SrFeGaO4 (P2/m) was studied in r2SCAN+U+rVV10, where its computed band-gap energy equals 1.51 eV.
B3 magnesium monoxide was studied in r2SCAN, where its D_calc equals 2.82 g/cc and its cohesive energy Ec equals 5.10 eV atom⁻¹. As measured, MgO (Fm-3m) has a cohesive energy of 5.182 eV per atom. As measured, MgO (magnesia, Fm-3m) has a density of 3.58 g/cm³.
TiTaNi₆ (Pmm2) was studied in r2SCAN, where its average volume per atom equals 11.7 A^3/atom.
Cs₃(N₃)Te (Cm) was studied in r2SCAN, where its formation enthalpy equals -0.61 eV atom⁻¹.